Compound	System	Theory	Remark	Result
cleavage of the IrO–O bond in gas-phase IrO2	-	ωB97M-V//ωB97X-D3(BJ)	not checked against measurements; unsure, as CCSD(T) disagrees; includes a large, rough spin-orbit shift; a ground state's spin is unsure	bond dissociation energy D_0 5.23 eV
amorphous In-Ga-Zn-O (In:Ga:Zn = 2:2:1)	O atom (bonded to 1 In, 1 Ga and 1 Zn; to 2 In, 1 Ga and 1 Zn without the defect; 1.56 Å from the defect) at interstitial H (charge +1; as a hydroxyl; nearest metals Zn at 2.4 Å, In at 2.6 Å, In at 2.7 Å, Zn at 2.8 Å and Ga at 2.9 Å)	HSE06 on r2SCAN geometries	such values missed their lab check; a learned potential made the glass	C_Q(¹⁷O) -4.12 MHz
Al(CH3)3F* → Al(CH3)3* + F* on Rh(111)	-	r2SCAN+rVV10//rev-vdW-DF2	the same calculation in rev-vdW-DF2 missed its lab check; a bond is so stretched that an adsorbate may be little more than its pieces; a pose with a barely broken bond is lower; only an estimate, as no saddle converged; the slab's lower magnetic state isn't used	intrinsic activation energy of the surface step, from the adsorbed reactant 0.13 eV
amorphous In-Ga oxide (In:Ga = 1:5)	O atom (bonded to 3 Ga at 1.84 to 1.98 Å) (the 3rd highest in coupling of 4 such), defect-free, quenched sample 1	LAK on r2SCAN geometries	such values missed their lab check; a learned potential made the glass	C_Q(¹⁷O) 5.43 MHz
the gas-phase reaction PMe2(NCO) → PMe2 + NCO	-	a collision-limit estimate on r2SCAN-D4//PBE0-D3(BJ)	not checked against measurements	common logarithm of an upper bound on the high-pressure-limit rate constant in s⁻¹ at 200 °C -21.2; common logarithm of an upper bound on the high-pressure-limit rate constant in s⁻¹ at 300 °C -14.3; common logarithm of an upper bound on the high-pressure-limit rate constant in s⁻¹ at 400 °C -9.4
amorphous In-Ga-Zn-O (In:Ga:Zn = 2:1:2)	O atom (bonded to 1 In, 2 Ga and 1 Zn at 1.85 to 2.25 Å), sample 2, generated by quenching, no defect introduced	HSE06 on r2SCAN geometries	such values missed their lab check; a learned potential made the glass	C_Q(¹⁷O) 3.21 MHz
single Cu atom adsorbed on a pseudomorphic Rh bilayer on Ru(0001)	-	transition-state theory on RPBE with PBEsol's prefactor	not checked against measurements; the program warned about an electronic state; the added element's arrangement is assumed; only a scale, as the barrier is under 3 kT	k_hop per path along the easiest direction (T = 250 °C) 2.3e+11 s⁻¹; k_hop per path along the easiest direction (T = 400 °C) 3.7e+11 s⁻¹
cubic-derived (Fm-3m) HfO2 (110) film with 3 layers of metal ions and vacuum on both sides	bare slab, symmetry preserved	r2SCAN+rVV10	not checked against measurements	total energy of the corresponding bulk phase relative to the bulk m-phase (P21/c) 203.1 meV per cation
gas-phase reaction Zn(OEt)2 + H2O → Zn(OH)(OEt) + EtOH	-	r2SCAN-D4//PBE0-D3(BJ)	not checked against measurements; the saddle lies below the separated products; the reactants first form a complex; the barrier from the reactants' complex may be much higher	HTS − ΣH(separated reactants) at 298 K, one step -30.9 kJ mol⁻¹
single copper adatom on a bare RuAl(110) surface	unreacted on the surface	RPBE	the same calculation in r2SCAN+rVV10 missed its lab check	adatom binding energy Eb, free-atom reference (positive = bound) 2.68 eV
m-HfO2 (P21/c) with Zr on 25% of cation sites, layered dopant ordering in contiguous cation planes normal to the polar-phase c axis	supercell of Hf24Zr8O64, σij = 0 for all components	DFT-LDA	not checked against measurements	energy relative to the polar orthorhombic Pca2_1 phase -46.7 meV per formula unit
ferroelectric orthorhombic zirconium(IV) oxide	S(O), 4a site, nearest neighbours 3 Zr + 1 O, d_avg = 2.23 Å	r2SCAN with HSE06 band edges	-	no-phonon line energy for electron trapping by the defect in charge state +2 3.31 eV; Franck–Condon shift for electron capture at charge +2 2.62 eV; mean phonon energy ħω for electron capture at q = +2 40 meV; lower-bound estimate of the Huang–Rhys parameter S for electron trapping in charge state +2 65.8; classical nonradiative multiphonon (NMP) barrier for electron capture in charge state +2 0.04 eV
near-interface oxygen vacancy in a-HfO2/a-Al2O3	a-Al2O3 side, 4.2 Å from interface 2, site with 3 Al nearest neighbors	HSE06 hybrid DFT	one site in one model; a metastable level; this method missed its lab check	(+1/0) charge transition level above the VBM of amorphous HfO2 3.06 eV; EC − Et (+1/0, a-HfO2) 2.50 eV; (+1/0) charge transition level above the VBM of amorphous Al2O3 2.98 eV; EC − Et (+1/0, a-Al2O3) 2.46 eV
gaseous FeBr2	name: iron dibromide	ωB97M-V//ωB97X-D3(BJ)	-	Fe-centred 3d character of the orbital holding the additional electron in the structurally relaxed anion 64 %; Fe-centred 4s character of the orbital holding the additional electron in the structurally relaxed anion 34 %; r_rms (added-electron orbital, anion at its optimized geometry) 1.4 Å
CF3C(O)2CHC(O)CF(O)O* → CF3C(O)2CHCO* + OCFO* on Cu(111)	-	rev-vdW-DF2	not checked against measurements	ΔE of reaction with adsorbates at infinite separation -1.02 eV
gaseous CF3CFCF	-	ωB97M-V//ωB97X-D3(BJ)	not checked against measurements	adiabatic IE with rearrangement upon ionization 7.30 eV